Simulation summary

According to PET-MAD-S 1.6+D3(BJ) (machine-learned potential), the (111) surface of antifluorite Mg2Ge [Fm-3m] (7.4 Å film) has a surface energy γ of 0.9 J m-2.

At the r²SCAN level, a Cd-for-Pd substitution in PtPdSi₂ [P2₁/m] (biaxially strained by -3% in the ordered crystal's own (010) plane, 1 out of 8) (remark: doubtful: it includes the strain energy of another functional's geometry) shows a ΔE_sub of 3.1 eV.

According to PBEsol, ordered VTa₀.₅Nb₀.₅O₄ [Immm] has a calculated bandgap energy of 0.0 eV.

At the HSE06@PBE level, ordered Ge₁.₅Si₁.₅N₄ [R3] shows a calculated max. energy gap near E_F of 4.333 eV and a calculated HOMO-LUMO gap of 4.333 eV.

According to PBE, a (110)-oriented Ti₂N₂O surface [Cmc2₁] (5.2-Å-thick slab) has an ionisation energy of 4.9 eV.

At the PBEsol level, a (110)-oriented TaRu₂Al surface [P4/mmm] (8.7-Å-thick slab) shows a surface energy γ of 2.7 J m-2.

According to PBEsol, a neutral vacancy on the Li sublattice (8-fold site) in Li₂Ga [Cmcm] (supercell size: 36 atoms, chemical potential limit: Ga-rich) has an E_f of 0.3 eV.

At the PBEsol level, a Pb-for-Sn substitution (site 6 of 6) in AuCu₂Sn₃ [Cm] (16.7% Pb doping) shows a density of states N(E) averaged over approximately E_F ± 0.4 eV of 0.377 states/eV per atom.

According to GFN1-xTB (tight binding), ordered NbWS₁.₅Se₂Te₀.₅ [Cm] has a cell volume per atom of 18 Å^3/atom.

At the SevenNet-0 (machine-learned potential) level, TiNbN₂ [P6̄m2] shows an elastic stiffness coefficient c44 of 112.0 GPa, a Voigt-Reuss-Hill Poisson ratio ν_VRH of 0.307, a longitudinal sound velocity v_l (polycrystalline) of 8.727 km s⁻¹, a polycrystalline shear wave velocity of 4.605 km s⁻¹ and a θ_D from elastic constants of 700.2 K.

At the HSE06@PBE level, Sb substituting for As (site 4 of 4) in Ga5BAs6 [Pmm2] (1 in 12) shows a calculated max. energy gap near E_F of 1.003 eV and a calculated HOMO-LUMO gap of 1.003 eV.

At the PBE level, a (112̄0)-oriented surface of lanthanum yttriate (LaYO₃) [P3m1] (3.8-Å-thick slab) shows an ionisation energy of 4.5 eV.